Computed values

According to r²SCAN, Cu3BO3 [R-3c] has a calculated density of 5.06 g/cc, an energy above the convex hull of competing phases of 86 meV per atom and a cohesive energy of 4.95 eV per atom.